First-principles data

a Ge dangling bond (backed by three Ge) near the interface of GeO2 on Ge(001), 1.5 Å into the Ge from interface 2, total charge 0, reaction: Ge• + H2 → Ge-H + H | RPBE (remark: one path at one site in one model; the released atom ends up bonded, not free; not checked against measurements) | E_IS relative to neutral DB + H2(g) 0.66 eV | apparent activation energy relative to the separated neutral dangling bond and gas-phase H2 1.94 eV | energy of the separated products relative to the separated reactants 2.12 eV
an N dangling bond (backed by three Ga) near the interface of Si3N4 on the polar faces of GaN, 0.9 Å into the GaN from interface 2, the N face, (000-1), of GaN against Si3N4, total charge 0, reaction: N• + H2 → N-H + H | RPBE (remark: one path at one site in one model; the released atom ends up bonded, not free; an end point may not be fully relaxed; not checked against measurements) | E_IS relative to neutral DB + H2(g) 0.45 eV | apparent activation energy relative to the separated neutral dangling bond and gas-phase H2 0.70 eV | formation energy of the final state from the neutral dangling bond and gas-phase H2 -0.18 eV | energy of the separated products relative to the separated reactants -0.04 eV
Si dangling bond back-bonded to three Si atoms near the HfSiO4/Si(001) interface, 0.6 Å into the Si from interface 1, the upper (001) face of Si against HfSiO4, total charge 0, reaction: Si• + H2 → Si-H + H | LC-ωPBE (remark: one path at one site in one model; the released atom ends up bonded, not free; the same calculation in HSE06 missed its lab check) | E_IS relative to neutral DB + H2(g) 0.14 eV | apparent activation energy relative to the separated neutral dangling bond and gas-phase H2 1.17 eV | energy of the separated products relative to the separated reactants 0.98 eV
SiO2 on Si(001), Si dangling bond (backed by three Si, a model of the Pb1 centre) near the interface, 0.6 Å into the Si from interface 2, total charge 0, reaction: Si• + H2 → Si-H + H | r2SCAN+rVV10 (remark: one path at one site in one model; the same calculation in HSE06 missed its lab check) | E_IS relative to neutral DB + H2(g) 0.00 eV | apparent activation energy relative to the separated neutral dangling bond and gas-phase H2 1.02 eV | energy of the separated products relative to the separated reactants 1.14 eV
C dangling bond (backed by three Si) near the interface of nitrided SiO2 on 4H-SiC(11-20), 0.7 Å into the 4H-SiC from interface 2, total charge 0, reaction: C• + H2 → C-H + H | r2SCAN+rVV10 (remark: one path at one site in one model; the same calculation in HSE06 missed its lab check) | E_IS relative to neutral DB + H2(g) -0.11 eV | apparent activation energy relative to the separated neutral dangling bond and gas-phase H2 0.46 eV | formation energy of the final state from the neutral dangling bond and gas-phase H2 0.04 eV | energy of the separated products relative to the separated reactants 0.21 eV
a Si dangling bond (backed by three O) near the interface of nitrided SiO2 on Si0.75Ge0.25(110) strained to Si, 6.1 Å into the amorphous SiO2 from interface 1, total charge 0, reaction: Si• + H2 → Si-H + H | LC-ωPBE (remark: one path at one site in one model; the same calculation in HSE06 missed its lab check) | E_IS relative to neutral DB + H2(g) 0.04 eV | apparent activation energy relative to the separated neutral dangling bond and gas-phase H2 0.56 eV | formation energy of the final state from the neutral dangling bond and gas-phase H2 0.32 eV | energy of the separated products relative to the separated reactants 0.28 eV
•N=Si2 center near the Si3N4 interface with polar Al0.25Ga0.75N surfaces, 2.7 Å into the amorphous Si3N4 from interface 1, the metal face, (0001), of Al0.25Ga0.75N against Si3N4, total charge 0, reaction: N• + H2 → N-H + H | LC-ωPBE (remark: one path at one site in one model; the dangling bond's spin starts on another atom; the released atom ends up bonded, not free; not checked against measurements) | E_IS relative to neutral DB + H2(g) 0.99 eV | formation energy of the final state from the neutral dangling bond and gas-phase H2 -0.79 eV | energy of the separated products relative to the separated reactants -0.43 eV
dangling bond on a Ge atom back-bonded to two Ge and one Si, near the interface between SiO2 and unstrained Si0.25Ge0.75(001), 0.5 Å into the Si0.25Ge0.75 from interface 2, total charge 0, reaction: Ge• + H2 → Ge-H + H | hybrid DFT (HSE06) (remark: one path at one site in one model; the released atom ends up bonded, not free; this method missed its lab check) | E_IS relative to neutral DB + H2(g) 0.01 eV | energy of the separated products relative to the separated reactants 1.35 eV